DFT results

w-AlN, B–Mg defect pair (B_Al–Mg_Al), charge +1, spin 1, about Cs symmetry, nucleus: Al with 4 N at 1.87 to 1.92 Å, 1.92 Å from the atom with the most spin by r²SCAN on HSE06 geometries -> quadrupole coupling constant CQ(²⁷Al) 5.22 MHz, spin-up minus spin-down electron count in the atom's Voronoi cell -0.001 electrons
theta-Al2O3, N–vacancy defect pair (N_O–V_Al), charge +1, spin 1/2, on the Al site with 4 O at a mean 1.77 Å and the O site with 3 Al at a mean 1.83 Å, about C1 symmetry, nucleus: Al with 6 O at 1.85 to 2.00 Å, part of the defect, 2.73 Å from the atom with the most spin by r²SCAN on HSE06 geometries -> quadrupole coupling constant CQ(²⁷Al) 6.05 MHz, spin-up minus spin-down electron count in the atom's Voronoi cell 0.000 electrons